Simulation summary

We ran r2SCAN+rVV10 on the reaction O-AlH2(NMe3)* + H2O → O-AlH(OH)(NMe3)* + H2 (co-reactant's ligand exchange; following O-H* + AlH3(NMe3) → O-AlH2(NMe3)* + H2; the grafted Al is bonded to one O of the surface) on α-cristobalite SiO2(101) at a hydroxyl coverage of 4.9 nm⁻² (one OH per silanol Si) (slab area 1.63 nm² per cell) (remark: this method missed its lab check on barriers; a higher saddle may lie on the way) and found that its E_a (from the adsorbed state) is 0.45 eV, its barrier height measured from the separated reactants is -0.34 eV and its backward activation energy from the adsorbed product complex is 1.32 eV. We ran RPBE//r2SCAN+rVV10 on the etch step (*N)SiF3 + H(g) → *N• + SiHF3(g) (H• breaking the last Si-N back bond, from the Si side; once the site has reacted with 2 HF) on (0001)-oriented β-Si3N4 covered by NH2 and NH species at respective areal densities of 6.0 and 6.0 per nm² (supercell cross-section 1.50 nm²) (remark: r2SCAN+rVV10 missed its lab check on barriers; a lower path may exist; any barrier to the etchant's arrival is left out; semilocal DFT tends to lower or remove radicals' barriers; the saddle covers only a later part of the step) and found that its energy barrier from the adsorbed reactants to the transition state is 0.41 eV, its energy of the transition state with respect to the infinitely separated reactants is 0.47 eV and its overall energy barrier (largest increase from any state to a subsequent one, including desorption) is 0.47 eV. When the reaction H2O(g) → OH* + H* (dissociative adsorption) at the two atoms of one dimer (bare Ge and bare Ge) on otherwise Cl-terminated Ge(001)-(2×1) (periodic surface cell, 2.56 nm²) is calculated with r2SCAN+rVV10 (remark: this method missed its lab check on barriers), the activation barrier from the adsorbed state is 1.13 eV, the E_TS − E(separated reactants) is -0.04 eV and the E_a,rev is 1.39 eV. When the etch step Br2(g) → Br (held as an anion, near the surface but with no covalent bond to it) + Br (on a further Si and a further Si), with the surface's Si-Si parted (the first reaction of Br2 near the Si-Si back bond of (*Si)2(*SiH)SiBr) on H/Si(100)-(2×1) with H-Si-Si-H dimers (supercell cross-section 1.18 nm²) is calculated with HSE06-D3(BJ)//r2SCAN+rVV10 (remark: r2SCAN+rVV10 missed its lab check on barriers; another bond may react more easily), the energy barrier from the adsorbed reactants to the transition state is 0.49 eV, the energy of the transition state with respect to the infinitely separated reactants is 0.05 eV, the E_a,rev is 0.10 eV and the ΔE‡_overall (maximum of E_j − E_i with state j after state i) is 0.49 eV.